According to r2SCAN+rVV10, a-Ga14Ge11S75 (remark: a learned potential made the glass) has an isochoric specific heat capacity from harmonic phonons at 100 K of 0.306 J/(g K), an isochoric specific heat capacity from harmonic phonons at 150 K of 0.402 J/(g K), an isochoric specific heat capacity from harmonic phonons at 200 K of 0.463 J/(g K), an isochoric specific heat capacity from harmonic phonons at 250 K of 0.502 J/(g K), an isochoric specific heat capacity from harmonic phonons at 300 K of 0.526 J/(g K) and an isochoric specific heat capacity from harmonic phonons at 400 K of 0.554 J/(g K).